{"compound": "clean Si(111)-2×2 with adatoms", "system": "band of the bend of SiH bonded to four Si (2 modes per cell) at the reacting site after the step SiH4(g) → SiH3* + H* (at an adatom and the nearest rest atom (bare Si and bare Si)), 1.5 nm² cell", "method": "PBEsol", "remark": "not checked against measurements; the product may have lower forms; rough, from few k-points", "infrared intensity per cell, sum of the two in-plane polarizations [km/mol]": 650}